[r²SCAN] SnZnAg6 (Pmm2): atomic volume = 18 Å^3/atom
[r²SCAN] SrAg2Au (I4/mmm): formation energy from the elements = -0.2 eV per atom
[r2SCAN+rVV10] Ca5Sb2Te2 (Cmce), V_{Te}⁰: change in net magnetic moment per vacancy = 0.00 Bohr magnetons
[r2SCAN+rVV10] Tb4TeSe3 (P63/mmc): elongation of the Wulff shape = 1.07, ECS flatness = 1, weighted surface energy of the Wulff shape = 0.99 J/m2, formation energy of a 5-nanometer particle = -1.780 eV per atom, Wulff shape sphericity Ψ = 0.94
[r²SCAN] antiperovskite SnNd3N (Pm-3m): crystallographic density Dx = 7.50 g/cm³, decomposition energy ΔEd (compound minus competing phases) = -22 meV per atom, N(EF) = 0.58 per eV per atom
[r2SCAN+rVV10] SnMgLa2O6 (P21/c): G = 80 GPa, Young's modulus = 204 GPa
[r²SCAN] Ga3O7P(11-20) surface (R3m): surface energy = 2.0 J/m2
[r²SCAN] GaCoFe3(010) surface (Cm): work function = 4.7 eV
[r²SCAN] Hf5K4O12 (P-3m1): incompressibility = 147 GPa
[derived from HSE06, and from a hydrogen-like model (on r2SCAN+rVV10's band mass), and from the study of a defect (r2SCAN+rVV10, against HSE06's band edges)] B8 MgTe, F_{Te}: formation energy of ionized F with the Fermi level at the conduction band minimum = 1.63 eV
[r²SCAN] Zn3AgSc4 (R-3m): γ (most stable face and termination) = 1.33 J/m2, Φ (lowest-energy face, lowest-energy termination) = 2.75 eV
[r²SCAN] Ni6YSi4 (P-6m2): incompressibility = 186 GPa